First-principles data

Compound; Space group; Method; Result
monoclinic Ag2P2O5F2; C2/c, monoclinic; r2SCAN+rVV10; "nearest neighbours (P–O) 1.49 Å; nearest neighbours (P–F) 1.56 Å; nearest neighbours (Ag–O) 2.38 Å"
Mn2SnS4; Cmmm; r2SCAN; "nearest neighbours (Sn–S) 2.55 Å; nearest neighbours (Mn–S) 2.60 Å"
Co3V2O8; Cmc21; r2SCAN+U; "nearest neighbours (V–O) 1.70 Å; nearest neighbours (Co–O) 2.03 Å"
orthorhombic stannous tungstate; -; r2SCAN; "nearest neighbours (W–O) 1.79 Å; nearest neighbours (Sn–O) 2.18 Å"
BaIn2As2; P2/m; r2SCAN+rVV10; "nearest neighbours (In–As) 2.68 Å; nearest neighbours (Ba–As) 3.21 Å"
Magnéli phase V5O9; P-1; r2SCAN; nearest neighbours (V–O) 1.75 Å
tetragonal MnRuSe2; P-4m2, tetragonal; r2SCAN+rVV10; "nearest neighbours (Mn–Se) 2.45 Å; nearest neighbours (Ru–Se) 2.45 Å"
orthorhombic Cu3SbS4; Pmn2_1, orthorhombic; r2SCAN; "nearest neighbours (Cu–S) 2.28 Å; nearest neighbours (Sb–S) 2.42 Å"
6H-Ba4Ta2O9; P6_3/m, hexagonal; r2SCAN; "nearest neighbours (Ta–O) 1.89 Å; nearest neighbours (Ba–O) 2.63 Å"
cubic Nb2F5; Im-3m, cubic; r2SCAN; nearest neighbours (Nb–F) 2.06 Å
trigonal Pt2TeS6; P-31m, trigonal; r2SCAN+rVV10; "nearest neighbours (Pt–S) 2.41 Å; nearest neighbours (Te–S) 2.63 Å"
Sr2RhSi; R3m; r2SCAN+rVV10; "nearest neighbours (Rh–Si) 2.40 Å; nearest neighbours (Sr–Rh) 3.22 Å; nearest neighbours (Sr–Si) 3.22 Å"
cubic Ta4C3N; Pm-3m, cubic; r2SCAN; "nearest neighbours (Ta–C) 2.22 Å; nearest neighbours (Ta–N) 2.22 Å"
monoclinic Rb2HfSb2O6; C2/m, monoclinic; r2SCAN+rVV10; "nearest neighbours (Sb–O) 1.94 Å; nearest neighbours (Hf–O) 2.08 Å; nearest neighbours (Rb–O) 2.95 Å"
Sr2RhNbO6; R-3; r2SCAN; "nearest neighbours (Nb–O) 1.98 Å; nearest neighbours (Rh–O) 2.02 Å; nearest neighbours (Sr–O) 2.57 Å"
orthorhombic KTl2NbO4; Pmn2_1, orthorhombic; r2SCAN+rVV10; "nearest neighbours (Nb–O) 1.84 Å; nearest neighbours (Tl–O) 2.40 Å; nearest neighbours (K–O) 2.59 Å"